Calculated properties

HCl-dosed hydroxylated monoclinic HfO2(-111) slab with 2.3 terminal and 2.3 bridging OH nm⁻² and 0.8 HCl nm⁻², recoil ejection of HfCl from the surface, outward momentum normal to the surface imparted to the entire HfCl moiety, attached via 6 Hf–O bonds with its Hf lying 2.41 Å beneath the topmost atom, 1.31 nm² simulation cell, 0 K by r²SCAN molecular dynamics (remark: not checked against measurements; may be off, as the trajectory didn't conserve energy well) → outward kinetic energy left to the HfClO(OH) once it has escaped (estimated after a recoil of 14.87 eV) 0.27 eV